compound & system & functional & separation between the cobalt atom and each of its 4 nearest phosphorus atoms [angstrom] & spring constant along the Co–P axis for each of the 4 nearest P atoms [eV/Å²] \\
\hline
ZB InP & Co substitutional on In, -1 charge state with 3 unpaired e⁻ & hybrid DFT (HSE06) & 2.40 & 4.2 \\